DFT results

Compound	Symmetry	Case	Method	Remark	Result
3-layer MoSe2 slab with the stacking sequence AbA BcB AbA	-	stacking read from the bottom up, capitals denote anions, perpendicular displacement field D/ε0, positive from bottom to top, ions clamped	rev-vdW-DF2	not checked against measurements	theoretical band gap under an applied electric field of 2 V/nm 0.930 eV
beta-Si3N4	P63/m	As on N's site, 6h N site, neutral, As relaxed off the site, averaged over directions	PBEsol (partly with r2SCAN force constants) + T-matrix and Boltzmann transport	the same calculation in r2SCAN missed its lab check; may not be converged in the phonon mesh; this method makes the pure crystal's conductivity far too high; a defect's relative effect may be much too large	threshold defect concentration (10% decrease in lattice thermal conductivity κ_lat, 300 K) 3.3e+18 cm^-3; threshold defect concentration (50% decrease in lattice thermal conductivity κ_lat, 300 K) 4.7e+19 cm^-3
amorphous SiOCN with 11% H and one added Co atom	-	q = +2, EF = Eg/2 above the VBM, average of the lowest-energy sites of all cells	PBEsol on r2SCAN geometries	not checked against measurements; the glass is a bond-switching model	solution energy with bulk cobalt as the reference state 4.99 eV; solution energy with a gas-phase Co atom as reference -0.83 eV
gas-phase reaction SnCl3(NMe2) → SnCl2(NMe2) + Cl	-	-	CCSD(T)//PBE0-D3(BJ)	-	BDE at 298 K 324.5 kJ/mol
interstitial H in amorphous In-Ga-Zn oxide (In:Ga:Zn = 3:1:2)	-	Fermi level at the conduction band minimum, against ½H2	hybrid DFT (HSE06)	a learned potential made the glass; not checked against measurements	formation energy standard deviation among defect sites, charge +1 0.21 eV; intersite standard deviation of the energy of formation at charge -1 (hydride centres only at charge -1) 0.33 eV
gaseous Os(OH)4⁺	-	doublet, cation of: tetrahydroxoosmium	ωB97X-D3(BJ)	-	shortest distance from the central osmium atom to a ligand oxygen atom 1.806 Å; largest Os–O separation between centre and ligand 1.853 Å; minimum bond angle θ(O–Os–O) 83 deg; largest angle subtended at Os by two O atoms 120 deg
antipolar o-ZrO2 (211) film (Pbca, freestanding, 5 cation layers thick)	-	indexed with a = 10.1 Å, b = 5.3 Å, c = 5.1 Å, coverage of 8 H2O per 91 Å² on each surface	PBEsol on r2SCAN+rVV10 geometries	the same calculation in r2SCAN+rVV10 missed its lab check	surface energy per unit area (mean of both faces, relative to the crystal and free H2O at 0 K) -0.37 J/m²; average adsorption energy E_ads per H2O molecule, referenced to the clean slab (negative if favourable) -1.108 eV
amorphous indium-zinc oxide (1:1 In:Zn)	-	In atom (with a share of the trapped electrons; neighbours O at 2.15, 2.17, 2.28 and 2.40 Å; nearest metal In at 2.83 Å; 1.9 Å from the defect) at an O vacancy (charge 0; the missing O was bonded to 3 In; nearest metals In at 1.8 Å, In at 1.9 Å, In at 2.7 Å, Zn at 3.0 Å and Zn at 3.3 Å)	r2SCAN ΔSCF	not checked against measurements; a learned potential made the glass	indium 3d core-level binding energy minus its mean value in the film without defects 0.20 eV
bare Mo(110) versus amorphous Si3N4 with 4.3 F and 4.3 NH per nm²	-	initial uptake of MoCl5 after the inhibitor aniline (100 Pa; a full layer wherever it stays), precursor at 10 Pa	transition-state theory on rev-vdW-DF2//r2SCAN+rVV10 (no better than guessing on published processes)	this method missed its lab check on sticking probabilities; first steps on ideal surfaces, not a film's selectivity; one patch of a glass that a learned potential made; the limits are for a further step that takes 1 s or no time; the slab has a lower form; this approach missed its lab check on selectivity	lower limit of log10 of the uptake rate on Mo(110) over that on fluorinated Si3N4 (250 °C) -1.3; lower limit of log10 of the uptake rate on Mo(110) over that on fluorinated Si3N4 (400 °C) -1.2; lower limit of log10 of the uptake rate on Mo(110) over that on fluorinated Si3N4 (550 °C) -1.1; upper limit of log10 of the uptake rate on Mo(110) over that on fluorinated Si3N4 (250 °C) 4.8; upper limit of log10 of the uptake rate on Mo(110) over that on fluorinated Si3N4 (400 °C) 1.3; upper limit of log10 of the uptake rate on Mo(110) over that on fluorinated Si3N4 (550 °C) 1.0
gaseous WCl5(SH)⁻	-	doublet, anion of: pentachloro(sulfanyl)tungsten	ωB97X-D3(BJ)	-	maximum bond angle θ(Cl-W-S) 178 deg
amorphous SiOCN with 11% H and one added Cu atom	-	charge state 0, averaged over the lowest-energy site in each cell	HSE06 on r2SCAN geometries	not checked against measurements; the glass is a bond-switching model	solution energy with a gas-phase Cu atom as reference -1.07 eV
amorphous indium gallium zinc oxide with an atomic ratio of In:Ga:Zn = 1:3:2	-	Zn atom (bonded to 4 O at 1.89 to 2.01 Å), sample 1, generated by quenching, no defect introduced	DFT (r2SCAN)	such values missed their lab check; a learned potential made the glass; the sign means little, as η is near 1	⁶⁷Zn quadrupolar coupling constant C_Q 16.9 MHz; quadrupole asymmetry parameter η 0.93
isolated neutral Ni–Xe diatomic system	-	lowest electronic state found, relative to the separated-atom limit	scalar-relativistic PBE0	not checked against measurements	pair interaction energy at an interatomic distance of 1.3 Å 39.33 eV; pair interaction energy at an interatomic distance of 1.4 Å 25.18 eV; pair interaction energy at an interatomic distance of 1.5 Å 16.06 eV; pair interaction energy at an interatomic distance of 1.6 Å 10.15 eV; pair interaction energy at an interatomic distance of 1.8 Å 3.955 eV; pair interaction energy at an interatomic distance of 2 Å 1.626 eV
SiH2(NC4H8) + H channel of gas-phase SiH3(NC4H8) dissociation	-	ligand: pyrrolidino	PBE0-D3(BJ)//ωB97X-D3(BJ)	not checked against measurements	bond dissociation energy at 0 K 3.55 eV
the gas-phase dissociative electron attachment e⁻ + AlOCl2 → AlCl2 + O⁻	-	-	r2SCAN-D4//ωB97X-D3(BJ)	not checked against measurements	thermochemical threshold at 0 K 3.10 eV
HfO2 with an amorphous structure	-	reaction Hf-O + NH3 → Hf-NH2 + H-O of one molecule with one Hf-O bond, search over bonds of this kind, lowest result	PBE0-D3(BJ) on r2SCAN+rVV10 geometries	the same calculation in r2SCAN+rVV10 missed its lab check on reaction energies; a learned potential made the glass; the search is unsure in glasses with a metal; the attacked bond doesn't fully break	energy of reaction from the separated gas molecule and glass, negative when energetically favored -0.54 eV
reaction Al(N(CH3)2)3Br* → Al(N(CH3)2)2Br* + N(CH3)2* on Al-terminated γ-TiAl(110)	-	-	r2SCAN+rVV10//rev-vdW-DF2	the same calculation in rev-vdW-DF2 missed its lab check; the slab's lower magnetic state isn't used	ETS − EIS, with the adsorbed reactant as initial state 0.62 eV
monolayer h-BN	-	etch step ClF3(g) → ClF2 (near the surface, with no covalent bond to it) + F (on 1 B), where the ClF2 is held as an anion (ClF3 breaking its Cl-F bond), computational cell spanning 1.35 nm² in the surface plane	rev-vdW-DF2//r2SCAN+rVV10	not checked against measurements; a spin crossing wasn't calculated; its electronic state is in doubt	intrinsic activation barrier (referenced to the adsorbed reactants) 0.56 eV; ΔE‡ measured from the separated reactants 0.12 eV; backward activation energy Ea,b 0.37 eV; overall reaction barrier, taken as the greatest climb from any state to one after it 0.56 eV
one substitutional gallium atom on the molybdenum sublattice 4.6 Å below the hexagonal MoSi2(10-11) surface terminated by silicon	-	-	r2SCAN+rVV10 on rescaled rev-vdW-DF2 geometries	the same calculation in rev-vdW-DF2 missed its lab check on pure metals	formation energy of substitutional Ga at the Mo site relative to GaH3(g) − 3/2 H2(g) and Mo(s) 2.63 eV
beta-PtO2	-	-	RPBE//rev-vdW-DF2	not checked against measurements	Gibbs free energy of formation at 200 °C from solid Pt and O2 gas at 1 bar (harmonic approximation) 0.045 eV per atom; Gibbs free energy of formation at 300 °C from solid Pt and O2 gas at 1 bar (harmonic approximation) 0.112 eV per atom; Gibbs free energy of formation at 400 °C from solid Pt and O2 gas at 1 bar (harmonic approximation) 0.179 eV per atom
gas-phase reaction CH3CHCHC(CH3)O → CH3C(O)CHCHCH2 + H	-	-	a collision-limit estimate on r2SCAN-D4//PBE0-D3(BJ) with Lindemann falloff	not checked against measurements	common logarithm of an upper bound to k in s⁻¹ at 300 °C, N2 bath gas at 100 Pa -13.3
gaseous InMe2(NC4H8)	-	name: dimethyl(pyrrolidino)indium	binary-encounter-Bethe (BEB) theory on Hartree-Fock orbitals with an ωB97M-V threshold	not checked against measurements	electron-impact total ionization cross section (TICS) at 8 eV 0.137 Å²; electron-impact total ionization cross section (TICS) at 10 eV 0.604 Å²; electron-impact total ionization cross section (TICS) at 12 eV 1.40 Å²; electron-impact total ionization cross section (TICS) at 15 eV 3.44 Å²; electron-impact total ionization cross section (TICS) at 20 eV 8.27 Å²; electron-impact total ionization cross section (TICS) at 30 eV 15.2 Å²
gas-phase dissociative ionization e⁻ + SnCl2(OEt) → SnCl2⁺ + OEt + 2 e⁻	-	-	r2SCAN-D4//ωB97X-D3(BJ)	not checked against measurements; a structure keeps a stray imaginary mode	thermochemical threshold at 0 K 11.15 eV
an O vacancy near the interface of HfO2/SiO2 on Si0.75Ge0.25(001) strained to Si	-	0.3 Å into the Si0.75Ge0.25 from interface 1, the upper (001) face of Si0.75Ge0.25 against SiO2, total charge 0, reaction: Si-Si + NH3 → Si-NH2 + H-Si	r2SCAN+rVV10 + transition-state theory with a kT/h prefactor	one path at one site in one model; not checked against measurements	log10(kf/s⁻¹) with zero-point energy correction at 125 °C -32.2; log10(kf/s⁻¹) with zero-point energy correction at 400 °C -13.5; zero-point-corrected log10 of the reverse reaction rate in s⁻¹ at 125 °C -3.3; zero-point-corrected log10 of the reverse reaction rate in s⁻¹ at 400 °C 3.6